RPBE//rev-vdW-DF2 gives the reaction Ru(C6H6)(tmm)* → Ru(cyclo[CCHCHCHCHCH])(tmm)* + H* on Ru(0001) precovered with 10.1 O per nm² (1.59 nm² cell, tmm: trimethylenemethane) a coverage-induced shift of the transition-state energy from its clean-surface value, both relative to the gas phase of 0.73 eV.